Calculated properties

Zn_Al near the a-Al2O3/a-InGaZn4O7 interface, 1.9 Å into the amorphous Al2O3 from interface 2, at a site bonded to 5 O / HSE06 (remark: one site in one model; a metastable level; the glass itself may hold the carrier; not converged with the cell's size; this method missed its lab check; includes rebonding) / vertical level above valence band of amorphous InGaZn4O7 (charge 0 to -1): 2.17 eV / relaxation energy after the vertical transition (charge 0 to -1): 1.58 eV / mass-weighted displacement ΔQ between the charge states (0/-1): 6.6 amu^½ Å